{"compound": "Hf0.5Zr0.5O2 with the monoclinic P21/c structure, Gd acceptors on 18.8% of the cation sublattice, O-site vacancies (4.69%) providing charge compensation", "system": "cell and ions relaxed to zero stress, single Hf13Zr13Gd6O61 SQS cell", "method": "DFT-r2SCAN", "average clamped static dielectric constant": 18.4, "lowest principal static dielectric constant at constant strain": 16.2, "intermediate principal component of the static permittivity tensor (clamped)": 19.0, "largest principal static dielectric constant at fixed strain": 20.0}
{"compound": "ZrO2, tetragonal, S.G. P42/nmc", "system": "on a (001) polar-phase template at -1% epitaxial strain, each phase in its own minimum-energy orientation", "method": "DFT-PBEsol", "remark": "the same calculation in r2SCAN+rVV10 missed its lab check", "average clamped static dielectric constant": 47.5, "static permittivity normal to the film at fixed strain, with its fourfold axis in the film's plane": 64.8, "lowest principal static dielectric constant at constant strain": 19.3, "intermediate principal component of the static permittivity tensor (clamped)": 58.2, "largest principal static dielectric constant at fixed strain": 64.8}
{"compound": "tetragonal P42/nmc ZrO2 with Ce substituting 18.8% of the cations", "system": "cell and ions relaxed to zero stress, single Zr26Ce6O64 SQS cell", "method": "r2SCAN+rVV10", "remark": "this method missed its lab check", "average clamped static dielectric constant": 45.0, "lowest principal static dielectric constant at constant strain": 22.3, "intermediate principal component of the static permittivity tensor (clamped)": 54.5, "largest principal static dielectric constant at fixed strain": 58.2}
{"compound": "6.25 cat% Sr-doped polar orthorhombic HfO2 (Pca21) with charge-compensating vacancies on 3.12% of the oxygen sites and dopants sequentially filling neighboring cation layers perpendicular to the c axis", "system": "σ = 0, Hf30Sr2O62 supercell", "method": "DFT-r2SCAN", "average clamped static dielectric constant": 22.9, "long-axis (a) static dielectric constant, strain-clamped": 20.5, "static dielectric tensor component ε_22 at constant strain": 23.4, "static k value along the polar c axis at fixed strain": 24.7}
{"compound": "tetragonal (P42/nmc) HfO2", "system": "clamped to the polar phase's (011) plane at 0% biaxial strain, in its own lowest orientation", "method": "r2SCAN+rVV10", "remark": "this method missed its lab check; functionals disagree widely", "average clamped static dielectric constant": 99.7, "static permittivity normal to the film at fixed strain, with its fourfold axis in the film's plane": 168.2, "lowest principal static dielectric constant at constant strain": 16.6, "intermediate principal component of the static permittivity tensor (clamped)": 114.4, "largest principal static dielectric constant at fixed strain": 168.2}
{"compound": "polar orthorhombic (Pca21) HfO2 with Be on 3.12% of the cation sites and compensating vacancies on 1.56% of the O sites", "system": "(001)-oriented film at +2% biaxial strain, single Hf31BeO63 special quasirandom structure", "method": "DFT (LDA)", "remark": "not checked against measurements", "average clamped static dielectric constant": 23.2, "ε_⊥ (static, normal to the film plane, fixed strain)": 23.1, "mean high-frequency relative permittivity": 5.06, "long-axis (a) static dielectric constant, strain-clamped": 20.2, "static dielectric tensor component ε_22 at constant strain": 26.2, "static k value along the polar c axis at fixed strain": 23.1}
{"compound": "Ce-doped m-ZrO2 (P21/c), 6.25 cat% Ce", "system": "coherent with the (001) plane of the polar phase at -2% biaxial strain, in its own most stable orientation, one SQS supercell (Zr30Ce2O64)", "method": "DFT-r2SCAN", "remark": "not checked against measurements", "average clamped static dielectric constant": 20.0, "clamped out-of-plane static dielectric constant with the long axis normal to the film and the 2-fold axis in-plane": 17.1, "mean high-frequency relative permittivity": 4.99, "lowest principal static dielectric constant at constant strain": 16.8, "intermediate principal component of the static permittivity tensor (clamped)": 21.1, "largest principal static dielectric constant at fixed strain": 22.1}
{"compound": "superlattice built from repeated rutile TiO2/GeO2 (100) bilayers", "system": "2 and 1 cation planes in turn, stress-free, space group Pnnm, the ideal rutile cell's axes, single domain at 0 K and fixed strain", "method": "r2SCAN+rVV10 with PBEsol's Born charges and ε∞", "remark": "this method missed its lab check; undoped rutile TiO2 comes out much too soft", "mean static relative permittivity": 68.0, "out-of-plane static relative permittivity": 36.5, "ε_s along a": 36.5, "static dielectric constant along b": 37.1, "total (ionic + electronic) dielectric constant in the c direction": 130}
{"compound": "Ge/Ti co-substituted Hf0.5Zr0.5O2 (monoclinic, P21/c) with cation fractions of 3.12% and 3.12%, respectively", "system": "cell and ions relaxed to zero stress, single Hf15Zr15GeTiO64 SQS cell", "method": "r2SCAN+rVV10", "average clamped static dielectric constant": 19.3, "lowest principal static dielectric constant at constant strain": 15.8, "intermediate principal component of the static permittivity tensor (clamped)": 19.8, "largest principal static dielectric constant at fixed strain": 22.2}
{"compound": "8-formula-unit SrTiO3 perovskite supercell with 6 Sn substituted for Ti", "system": "single quasirandom supercell, lattice fixed at its zero-stress parameters, P21 symmetry, a ≤ b ≤ c in pseudocubic notation, single-domain state at 0 K", "method": "DFT-PBEsol", "remark": "the same calculation in r2SCAN+rVV10 missed its lab check; omits the quantum motion that keeps real SrTiO3 non-polar", "mean static relative permittivity": 23.9, "ε_s along a": 25.2, "static dielectric constant along b": 23.6, "total (ionic + electronic) dielectric constant in the c direction": 22.9}
{"compound": "polar orthorhombic (Pca21) ZrO2 with Er on 6.25% of the cation sites and compensating vacancies on 1.56% of the O sites", "system": "(111)-oriented film at -2% biaxial strain, single Zr30Er2O63 special quasirandom structure", "method": "r2SCAN+rVV10", "remark": "not checked against measurements", "average clamped static dielectric constant": 24.3, "ε_⊥ (static, normal to the film plane, fixed strain)": 24.8, "mean high-frequency relative permittivity": 4.98, "long-axis (a) static dielectric constant, strain-clamped": 20.2, "static dielectric tensor component ε_22 at constant strain": 24.7, "static k value along the polar c axis at fixed strain": 28.0}
{"compound": "hafnium-alloyed rutile TiO2 containing 1 Hf in place of Ti per 8 formula units", "system": "stress-free, space group C2/m, the ideal rutile cell's axes a ≤ b, single domain at 0 K and fixed strain", "method": "DFT (LDA)", "remark": "the same calculation in r2SCAN+rVV10 missed its lab check; undoped rutile TiO2 comes out much too soft", "mean static relative permittivity": 188, "ε_s along a": 170, "static dielectric constant along b": 170, "total (ionic + electronic) dielectric constant in the c direction": 223}